DFT results

the gas-phase reaction Se(OMe)2 + NH3 → Se(NH2)(OMe) + MeOH by transition-state theory on PBE0-D3(BJ) (remark: not checked against measurements; the barrier from the reactants' complex may be much higher) -> log10(k′/s⁻¹), with k′ the pseudo-first-order rate constant at 100 Pa co-reactant and 200 °C -11.3, log10(k′/s⁻¹), with k′ the pseudo-first-order rate constant at 100 Pa co-reactant and 300 °C -8.9, log10(k′/s⁻¹), with k′ the pseudo-first-order rate constant at 100 Pa co-reactant and 400 °C -7.2
the reaction SiCl(CH3)2* → SiClCH3* + CH3* on Ir(111) by harmonic transition-state theory on optB88-vdW//rev-vdW-DF2 (remark: the same calculation in rev-vdW-DF2 missed its lab check on barriers) -> log10 kf(200 °C) in s⁻¹ 5.8, log10 kf(300 °C) in s⁻¹ 6.9, log10 kf(400 °C) in s⁻¹ 7.7, log10 of the site-normalized backward rate constant in s⁻¹ at unit coverages, 300 °C 4.2
Ni at the Σ7 symmetric tilt grain boundary of bcc W with boundary plane (321) and tilt axis [-111], one solute atom per 0.94 nm² by r2SCAN meta-GGA (remark: this method missed its lab check) -> segregation energy at the most stable site, relative to a substitutional site in bulk W (negative = favorable segregation) -1.43 eV
the gas-phase dissociative ionization e⁻ + MoF5(SH) → MoF5⁺ + SH + 2 e⁻ by B2GP-PLYP-D3(BJ)//ωB97X-D3(BJ) (remark: not checked against measurements) -> 0 K thermochemical limit for the reaction 11.44 eV
a Si dangling bond (backed by three N) near the interface of Si3N4 on the polar faces of Al0.25Ga0.75N, 1.0 Å into the amorphous Si3N4 from interface 2, the N face, (000-1), of Al0.25Ga0.75N against Si3N4, total charge 0, reaction: Si• + H2O → Si-OH + H by HISS + transition-state theory with a kT/h prefactor (remark: one path at one site in one model; the released atom ends up bonded, not free; not checked against measurements) -> log10 of the forward rate constant (s⁻¹) from the ZPE-corrected barrier at 125 °C -1.7, log10 of the forward rate constant (s⁻¹) from the ZPE-corrected barrier at 400 °C 4.5, log10 kr (s⁻¹, ZPE-corrected, T = 125 °C) 2.3, log10 kr (s⁻¹, ZPE-corrected, T = 400 °C) 6.9
CH3C(CH2)C(CH2)CH2(ads) → CH2C(CH2)C(CH2)CH2(ads) + H(ads) on Al-terminated RuAl(100) by harmonic transition-state theory on rev-vdW-DF2 (remark: this method missed its lab check on barriers; the barrier may be too low, as DFT didn't follow the whole path) -> log10 kf(200 °C) in s⁻¹ 3.5, log10 kf(300 °C) in s⁻¹ 5.1, log10 kf(400 °C) in s⁻¹ 6.3, log10 of the site-normalized backward rate constant in s⁻¹ at unit coverages, 300 °C 2.8
H-covered Si(110) surface, apart from the reacting sites, reaction GeH3* → GeH* + H2(g) (elimination from an adsorbed fragment; the group's H leaves with one of its own H atoms) at two bonded surface atoms (Si-GeH3 and Si-H), 1.25 nm² cell by HSE06-D3(BJ)//r2SCAN+rVV10 (remark: not checked against measurements; a higher saddle may lie on the way; the saddle covers only part of the step; the surface rearranged as it relaxed) -> activation energy barrier (Ea) 1.75 eV, reverse activation barrier measured from the adsorbed final state 0.50 eV
initially unpassivated NiAl(110) with sulfur adsorbed to an areal density of 1.1 atoms/nm², reaction 1/2 S2(g) → S(surface), 0.92 nm² cell by RPBE//r2SCAN+rVV10 (remark: r2SCAN+rVV10 missed its lab check) -> coverage-averaged reaction energy, 0 → this coverage -1.99 eV
H–Ne pair (neutral atoms, isolated), lowest electronic state found, relative to the separate atoms by scalar-relativistic MP2 (remark: not checked against measurements) -> pair interaction energy at an interatomic distance of 0.25 Å 168.5 eV, pair interaction energy at an interatomic distance of 0.3 Å 109.6 eV, pair interaction energy at an interatomic distance of 0.35 Å 73.31 eV, pair interaction energy at an interatomic distance of 0.4 Å 50.20 eV, pair interaction energy at an interatomic distance of 0.45 Å 35.16 eV, pair interaction energy at an interatomic distance of 0.5 Å 25.22 eV
perovskite cell of 8 BaTiO3 units with 3 of its titanium atoms replaced by hafnium, one quasi-random cell, stress-free, space group Cm by r2SCAN+rVV10 (remark: not checked against measurements) -> ECN of Hf 6, maximum hafnium offset with respect to its site in the ideal structure 0.05 Å, mean Ti–X distance (X = bonded atom) 1.939 Å, smallest nearest-neighbor distance around Ti 1.843 Å, ECN of Ti 4.9, maximum titanium offset with respect to its site in the ideal structure 0.21 Å
gas-phase reaction e + SiCl(NH2)3 → NH2⁺ + SiCl(NH2)2 + 2e by PBE0-D3(BJ)//ωB97X-D3(BJ) (remark: not checked against measurements) -> 0 K thermochemical limit for the reaction 15.65 eV
P–Ca pair (neutral atoms, isolated), lowest electronic state found, the interaction energy over the bare nuclei's repulsion by scalar-relativistic r2SCAN (remark: not checked against measurements) -> ratio of the interatomic potential to the unscreened nuclear Coulomb repulsion at 0.15 Å 0.366, ratio of the interatomic potential to the unscreened nuclear Coulomb repulsion at 0.2 Å 0.280, ratio of the interatomic potential to the unscreened nuclear Coulomb repulsion at 0.25 Å 0.222, ratio of the interatomic potential to the unscreened nuclear Coulomb repulsion at 0.3 Å 0.184, ratio of the interatomic potential to the unscreened nuclear Coulomb repulsion at 0.35 Å 0.149, ratio of the interatomic potential to the unscreened nuclear Coulomb repulsion at 0.4 Å 0.120
Sr-Zr co-doped wurtzite AlN with 12.5% Sr and 12.5% Zr on the cation sites, stress-free, one quasi-random Al36Sr6Zr6N48 cell, single domain by r2SCAN+rVV10 (remark: not checked against measurements) -> piezoelectric coefficient e33 1.38 C/m2, piezoelectric coefficient e31 -0.61 C/m2, piezoelectric coefficient e15 -0.35 C/m2, effective piezoelectric stress coefficient e31,f of a clamped film -1.18 C/m2
interstitial O at the coincidence interface of Si-terminated CoSi2(111) with β-Si3N4(0001), one solute atom per 0.49 nm², matched at 4:1 surface cells, rotated by 0°, Si3N4 strained by -1.2% and -1.2% by DFT (PBEsol) (remark: not checked against measurements; an idealized interface, with no sites tried inside the Si3N4) -> segregation energy of the most favorable segregation site, with respect to an interstitial site in bulk CoSi2 (negative for binding) -2.15 eV
one N atom replacing one O atom in a-InGaZnO4, at an O site originally bonded to Ga at 1.88 Å, Ga at 1.96 Å, Zn at 2.08 Å, In at 2.28 Å, Fermi level at the conduction band minimum, against ½N2 and ½O2 by r2SCAN meta-GGA (remark: a learned potential made the glass; not checked against measurements, and a related check on crystals missed; one site in one model) -> formation energy in charge state +1 5.14 eV, formation energy in charge state -1 4.01 eV
Ni3Al (Pm-3m, cubic), hydrogen interstitial defect, most stable site, H next to 6 Ni, H taken from H2 gas by r2SCAN meta-GGA (remark: not checked against measurements; run without spin, though r2SCAN would give the crystal moments) -> solution energy E_sol excluding zero-point energy -0.47 eV, E_sol (with ZPE) -0.45 eV
the reaction C2H2* → CHC* + H* on Mo(111) by RPBE//rev-vdW-DF2 (remark: not checked against measurements) -> ΔrE for separately adsorbed species -0.34 eV
Si0.5Ge0.5(100)-(2×1), with one Cl on each dimer atom, reaction Cl* + Si2H6 → H* + SiH2(SiH3)Cl, 1.22 nm² cell, gas at 10 Pa by transition-state theory on optB88-vdW//r2SCAN+rVV10 (remark: r2SCAN+rVV10 missed its lab check on sticking probabilities; a lower path may exist; a lower, reacted state exists; one random arrangement of the alloy) -> log10 of net reaction events per site per second at 150 °C, disregarding competing reactions -12.4, log10 of net reaction events per site per second at 250 °C, disregarding competing reactions -9.9, log10 of net reaction events per site per second at 350 °C, disregarding competing reactions -8.2, log10 of net reaction events per site per second at 450 °C, disregarding competing reactions -7.0
H3O⁺-assisted cleavage of the Si–N bond of Si(NH2)3-NHSi(OH)3 (a Si3N4 model cluster) by HF in water, 3 further explicit waters, etchant at 1 mol/L, its parts already together, an alternative to the lowest path found, associative path by r2SCAN-D4/SMD//B3LYP-D4 (remark: this method missed its lab check; ωB97M-V's Si-N barriers are far below those from measured etch rates) -> Gibbs free energy barrier at 25 °C (largest rise from the reactants or any preceding minimum) 78.7 kJ/mol
M-phase (P21/c) HfO2 (-111) film with 5 layers of metal ions and vacuum on both sides, with 1 H2O taken up on each face per 44 Å² cell by PBEsol on r2SCAN+rVV10 geometries (remark: the same calculation in r2SCAN+rVV10 missed its lab check) -> E_surf (mean of both faces, relative to the crystal and free H2O at 0 K) 0.6 J/m2, integral adsorption energy per H2O, starting from the uncovered film (negative for exothermic uptake) -1.453 eV
initially bare InP(110), after adsorbing 6.1 HBr per nm², 1.47 nm² cell by r2SCAN+rVV10 (remark: a rebuilt layer, which a real surface needn't reach; from a provisional projection) -> pre-modification mean ICOHP of the back bonds to In that survive, at surface P that becomes bonded to 1 added H -4.71 eV, ⟨ICOHP⟩ of intact P–In backbonds, after modification, surface P with 1 added H -4.47 eV
first transition state in the aqueous cleavage of the Si-O bond of Si(OSiH3)F2-OSiH3 (a cluster model of SiO2) by HF with H3PO4, 3 further explicit waters, etchant at 1 mol/L, its parts already together, associative path; at this point: Si-F forms by ωB97M-V/SMD//B3LYP-D4 -> Si(central)–O(leaving) Wiberg index 0.72, IAO charge on the central Si atom 2.02 e, leaving-oxygen IAO charge -1.01 e, Wiberg bond index (WBI) for the incipient Si–F bond 0.18
zinc-blende SiC, erbium on the carbon site, charge +3, Er relaxed off the site, like an interstitial beside a vacancy, no free-carrier scattering by r2SCAN + T-matrix and Boltzmann transport (remark: this method missed its lab check on dopants that give free carriers; the defect's scattering is probably a little low; may not be converged in the phonon mesh) -> defect concentration for a 10% reduction in lattice thermal conductivity at 300 K 1.4e+18 cm^-3, defect concentration for a 50% reduction in lattice thermal conductivity at 300 K 2.1e+19 cm^-3
LiRhGa2 (Fm-3m, cubic), (111) top surface, current along [10-1], single crystal with fully diffuse surfaces by r2SCAN + a Boltzmann size-effect model (remark: not checked against measurements; its bulk resistivity comes from a calculation that missed its lab check) -> film resistivity ρ at t = 5 nm, T = 295 K 24.7 μΩ-cm, film resistivity ρ at t = 10 nm, T = 295 K 20.3 μΩ-cm, film resistivity ρ at t = 20 nm, T = 295 K 18.3 μΩ-cm
α-Al2O3 (0001), clean surface, reaction Al(OCH3)2* + CH3OH(g) → Al(OCH3)3* + H* (on O) at a top Al atom (originally bonded to 3 O), 1.37 nm² cell by HSE06-D3(BJ)//r2SCAN+rVV10 (remark: not checked against measurements) -> ΔE_rxn for the ligand-uptake step -2.35 eV
Si dangling bond (backed by three O) with added F near the interface of SiO2 on Si(110), 4.3 Å into the amorphous SiO2 from interface 2 by HSE06 hybrid DFT (remark: one site in one model) -> net spin moment of the cell at charge 0 0.00 μB, distance from the F atom to its nearest bonded neighbor, Si, in the 0 charge state 1.569 Å, IAO-based partial atomic charge on F at total charge 0 -0.54 e
gas-phase dissociation SnMe2I2⁺ (rearranged) → SnMeI2 + CH3⁺ by ωB97M-V//ωB97X-D3(BJ) (remark: not checked against measurements) -> reaction energy for dissociation at 0 K 3.85 eV
LaAlO3 (perovskite), (001) film at -1% biaxial strain, space group I4/mcm, pseudocubic axes a ≤ b by r2SCAN+rVV10 (remark: not checked against measurements) -> lattice parameter a 3.743 Å, b-axis length 3.743 Å, c 3.818 Å, volume per formula unit 53.49 Å^3, average cation–anion–cation bond angle between linked octahedra 172.4 °
M-phase (P21/c) Hf0.5Zr0.5O2 (001) film with 6 layers of metal ions and vacuum on both sides, Hf and Zr in alternate planes, at -3% biaxial strain, bare by r2SCAN+rVV10 (remark: the same calculation in HSE06 missed its lab check; the k-mesh can miss a band edge) -> ionisation energy I from bulk Ev at the face with higher E_vac 8.06 eV, IP (bulk VBM, lower-vacuum-level side) 7.95 eV
RuI3 (Pmmn) by optB88-vdW//rev-vdW-DF2 (remark: not checked against measurements) -> enthalpy of formation at 298 K from solid Ru and I2 gas at 1 bar (harmonic approximation) -0.409 eV atom⁻¹
manganese replacing one host atom in the outermost plane of the ruthenium (0001) surface by r2SCAN+rVV10 on rescaled rev-vdW-DF2 geometries (remark: the same calculation in rev-vdW-DF2 missed its lab check on pure metals) -> substitution energy relative to an isolated Mn atom and bulk Ru -4.00 eV, segregation energy E_seg with respect to the same type of site at a depth of 4.2 Å (negative if this site is favoured) -0.61 eV
first-order saddle point on the gas-phase ligand-exchange pathway from CuCl + Al(C2H5)3 to Cu(C2H5) + Al(C2H5)2Cl, singlet path, step 2 of 2 by ωB97X-D3(BJ) -> Cu-Cl bond length (bond that breaks during the reaction) 3.15 Å, Mayer bond order (MBO) of the Cu–Cl bond cleaved during the reaction 0.04, Al-C bond length (bond that breaks during the reaction) 2.23 Å, Mayer bond order (MBO) of the Al–C bond cleaved during the reaction 0.42, Cu–C separation for the bond created by the reaction 2.02 Å, Cu-C Mayer bond order (bond formed by the reaction) 0.71